| Compound | Space group | Functional | Bulk modulus [GPa] | measured |
|---|---|---|---|---|
| Sr₂Rh₅B₄ | Fmmm | r2SCAN meta-GGA | 162 | - |
| Pd₃Au₂Cd | P3̄m1 | r2SCAN meta-GGA | 153 | - |
| ZrGe₂O₆ | P3̄1m | r2SCAN meta-GGA | 236 | - |
| MgZr₂SnSe₆ | R3 | r2SCAN+rVV10 | 61 | - |
| Be₃SiO₅ | P2₁ | r2SCAN meta-GGA | 159 | - |
| RbSrFe₄P₄ | P4/mmm | r2SCAN meta-GGA | 49 | - |
| MgBe₇Te₈ | F4̄3m | r2SCAN+rVV10 | 57 | - |
| Sc₄NbP₅ | I4/mmm | r2SCAN meta-GGA | 115 | - |
| BaMoO₃ | P4/mmm | r2SCAN+U | 173 | - |
| NaAgI₂ | P4/mmm | r2SCAN+rVV10 | 30 | - |
| KNa11Al4F24 | R3 | r2SCAN meta-GGA | 55 | - |
| TiNb₂O₃ | P4/mmm | r2SCAN meta-GGA | 250 | - |
| Zn3GaAl4 | R-3m | r2SCAN meta-GGA | 87 | - |
| SrGa2N2 | R-3m | r2SCAN meta-GGA | 122 | - |
| Ni₃Ge₄ | C2/m | r2SCAN meta-GGA | 140 | - |
| lithium vanadium disulfide | P6₃/mmc | r2SCAN meta-GGA | 64 | - |
| PdZn₃ | I4/mmm | r2SCAN meta-GGA | 132 | - |
| LaNiO | R3̄m | r2SCAN meta-GGA | 106 | - |
| ordered LuI₀.₅Br₂.₅ | R3m | r2SCAN meta-GGA | 6 | - |
| scandium oxyfluoride | P2₁/m | r2SCAN meta-GGA | 138 | - |
| Mn3Fe4Co8Ni | Pm-3m | r2SCAN meta-GGA | 196 | - |
| AgMg₄ScS₆ | Fddd | r2SCAN meta-GGA | 81 | - |
| ordered Mg₃As₁.₅P₀.₅ | P3̄m1 | r2SCAN+rVV10 | 61 | - |
| ordered Cd₀.₅Zn₀.₅As₂ | Cc | r2SCAN meta-GGA | 55 | - |
| Mg₂BeSi₃P₆ | I4̄2d | r2SCAN meta-GGA | 84 | - |
| Ba₇Cd₂Zn₄Hf₄O₂₁ | I4̄m2 | r2SCAN meta-GGA | 89 | - |
| AlGeO₃ | P3̄1m | r2SCAN meta-GGA | 146 | - |
| K₂CuVSe₂S₂ | C2/c | r2SCAN meta-GGA | 22 | - |
| InNbS₂ | P6̄m2 | r2SCAN meta-GGA | 57 | - |
| magnesium chromite | Fd3̄m | r2SCAN meta-GGA | 188 | bulk modulus 189 GPa (spinel) |
| BaFe₃PtSb₁₂ | R3̄ | r2SCAN meta-GGA | 93 | - |
| Sb₂TeS₂ | R3̄m | r2SCAN+rVV10 | 35 | - |